Computed values

Cs2AgRhF6 (110) (Fm-3m), t_film = 12.4 Å
functional: PBEsol
electron affinity (EA): 4.27 eV

1T-NbS2 (P-3m1), Ni substituting for Nb, 1 in 9
functional: rev-vdW-DF2
remark: doubtful: it includes the strain energy of another functional's geometry
energy of substitution: 2.92 eV

Ti4AlN3 (P63/mmc)
functional: HSE06
enthalpy of formation: -1.58 eV per atom

Hf2Ti2VSe10, As substituting for Se (next to 1 Hf and 2 Ti) in a sheet, 5% As
functional: HSE06
N(E) within ~0.4 eV of E_F: 0.114 states/eV per atom

Ba5AgZn4 (P4/mmm), (101) surface, 11.8 Å film
functional: PBEsol
N(E) within ~0.2 eV of E_F: 0.878 states/eV per atom

NiAgCu2 (11-20) (R3m), t_film = 6.6 Å
functional: PBEsol
N(E) within ~0.2 eV of E_F: 0.657 states/eV per atom
spin polarisation in the vicinity of the Fermi level: -34.71 %
largest on-site spin moment: 0.458 μ_B

TiSnS2Se2 (Cm), neutral S antisite on the Ti site (S(Ti)), 36-atom supercell
functional: r²SCAN
remark: doubtful: the average over energy may be far from the value at the Fermi level itself, and can even change the other way
N(E) within ~0.4 eV of E_F: 0.153 states/eV per atom

VAu8 (001) (I4/mmm), t_film = 6.0 Å
functional: r²SCAN
remark: not the ground state
N(E) within ~0.2 eV of E_F: 0.489 states/eV per atom
spin polarisation in the vicinity of the Fermi level: 28.02 %
largest on-site spin moment: 2.796 μ_B

HfZrSSe3 (Cm), atomically thin sheet, 2-layer stack
functional: r2SCAN+D3(BJ)
cleaving energy: 0.36 J m⁻²

PtS2 (P63mc), sheet, 2 layers
functional: rev-vdW-DF2
optical absorption of the free-standing film at λ = 589 nm: 23.77 %
optical absorption of the free-standing film at λ = 193 nm: 22.31 %

Rb2TlBr3 (001) (Immm), t_film = 7.2 Å
functional: PBEsol
surface energy: 0.21 J m⁻²

Pt7Cu2 (P-31m)
functional: HSE06
N(E) within ~0.4 eV of E_F: 0.661 states/eV per atom

2H-BaNiO3 (P63/mmc), Mg substituting for Ni, 1 in 6
functional: r2SCAN+rVV10
energy of substitution: -0.14 eV

RuPt (P4/mmm)
functional: PBEsol
N(E) within ~0.2 eV of E_F: 1.353 states/eV per atom
mean carrier speed at the Fermi energy: 4.786 10⁵ m/s

AuZn5 (010) (P21/m), t_film = 8.0 Å
functional: HSE12s
N(E) within ~0.2 eV of E_F: 0.236 states/eV per atom

TaNbWSi6 (Fmm2), (100) surface, 9.2 Å film
functional: r²SCAN
vacuum work function: 4.05 eV

Mg3Pd3Ga2 (001) (Cmcm), t_film = 13.1 Å
functional: r²SCAN
N(E) within ~0.2 eV of E_F: 0.333 states/eV per atom

Zr3VC2 (P63/mmc), neutral C-site vacancy (v(C)), 36 atoms per supercell, pure elements as reference
functional: HSE06
remark: not the ground state; doubtful: it includes the strain energy of another functional's geometry
energy of formation: 2.35 eV

Sr2Pt2Al3 (C2/m)
functional: SOGGA
N(E) within ~0.2 eV of E_F: 0.419 states/eV per atom

Ni3Si (Pm-3m), Pb substituting for Si, 1 in 8
functional: PBEsol
energy of substitution: 3.16 eV

Ba2SrV3O9 (P-3m1)
functional: r²SCAN
density: 6.127 g/cm^3
⟨d_NN⟩: 2.110 Å
unit cell dimension a: 5.524 Å
c-axis lattice parameter: 6.759 Å
average nearest-neighbor distance around Ba (CN = 12): 2.769 Å
average nearest-neighbor distance around Sr (CN = 12): 2.746 Å

Ca2CrN3 (P-1), Ca-site Mg (Mg(Ca)) (site 1 of 2), 1/12 substitution
functional: HSE06
calculated widest band gap in the vicinity of the Fermi level: 2.029 eV
calculated energy gap between occupied and unoccupied states: 2.029 eV

In3BiS2SeTe3 (Imm2)
functional: r²SCAN
N(E) within ~0.4 eV of E_F: 0.372 states/eV per atom

W2S3Se (P21/m), atomically thin sheet, layer number N = 1
functional: r2SCAN+D3(BJ)
⟨d_NN⟩: 2.425 Å
geometric thickness (center to center of the outermost atoms): 3.278 Å
unit cell dimension a: 3.204 Å
unit-cell parameter b: 5.544 Å

Au2ZnAt4 (P-42m), Zn-site Cd (Cd(Zn)), 1/4 substitution
functional: PBEsol
calculated energy gap between occupied and unoccupied states: 0.064 eV

GeP (R3m), atomically thin sheet, layer number N = 1
functional: HSE06+D3(BJ)
remark: doubtful: it includes the strain energy of another functional's geometry
enthalpy of formation: 0.09 eV per atom

HfTa2NbN4 (P3m1), (11-20) surface, 6.0 Å film
functional: r2SCAN+SOC
N(E) within ~0.2 eV of E_F: 0.485 states/eV per atom

Y3AlO (Pm-3m), Y-site Lu (Lu(Y)), 1/24 substitution
functional: r²SCAN
N(E) within ~0.4 eV of E_F: 0.563 states/eV per atom

SrCo2Ga3 (Cmcm), Co-site Fe (Fe(Co)), 1/8 substitution
functional: HSE06
remark: doubtful: the cells may be in different spin or electronic states, so their differences needn't come from the stated change
N(E) within ~0.4 eV of E_F: 0.276 states/eV per atom
net magnetic moment of the simulation cell (spin only): 14.12 μ_B

Ag5Al2 (I4/mmm), (110) surface, 4.3 Å film
functional: HSE06
vacuum work function: 4.33 eV

ZrTi2Ni4Ge4 (Imm2)
functional: MACE-MPA-0 (machine-learned potential)
bulk modulus B: 154 GPa

ZrTi2MoZn2 (Cmmm)
functional: PBEsol
longitudinal acoustic velocity (polycrystalline average): 5.119 km/s
transverse sound velocity v_t of the polycrystalline aggregate: 2.415 km/s
elastic-constant Debye temperature T_D: 320.2 K